When InAl<sub>5</sub>As<sub>6</sub> in P3m1 (shear strain of +3.6% between the [1-100] and [11-20] directions) is calculated with DFT (LDA) (remark: doubtful), the electron effective mass m* is 0.33 m0.